Calculated properties

C2H6Zn [P21/c], at 4 GPa by PBEsol+D3(BJ) → computed bandgap energy 3.69 eV
Ga3B5N6As2 [Pmm2], on the lattice of Al3B5N6As2 by MS-B86bl → computed bandgap energy 0.00 eV
In2CrO6 [I-42m], on the lattice of In2MoO6 by HSE → computed bandgap energy 2.70 eV
Sn3Cl4Br2 [P-3m1] by r2SCAN+rVV10 → computed bandgap energy 2.34 eV
Co3Zn2B2 [Cmmm] by HISS (remark: doubtful: the cell isn't fully relaxed) → computed bandgap energy 0.00 eV
ordered Ba0.5Ca1.5ZnNAs [Pm] by HSE → computed bandgap energy 1.43 eV
Ba2PdS [Fd-3m] by GGA-PBEsol → computed bandgap energy 0.91 eV
BeZrIrAl [F-43m] by r²SCAN → computed bandgap energy 0.55 eV